| Crystal | Symmetry | Functional | Result |
|---|---|---|---|
| VSbO₄Se | P2₁ | r2SCAN+U+rVV10 | density 5.04 g/cm³; energy above competing phases 77 meV/atom |
| NbIn₂O₅ | P2₁/c | DFT (r2SCAN) | density 5.96 g/cm³; energy above competing phases 52 meV/atom; cohesive energy 5.40 eV/atom |
| Mn2InTiTe5 | P3 | r2SCAN+rVV10 | density 5.49 g/cm³; energy above competing phases 54 meV/atom; cohesive energy 3.57 eV/atom; states at Fermi level 0.29 per eV per atom |
| PtNiCo₆ | P-6m2 | DFT (r2SCAN) | density 11.10 g/cm³; energy above competing phases 23 meV/atom; cohesive energy 4.88 eV/atom; states at Fermi level 0.47 per eV per atom |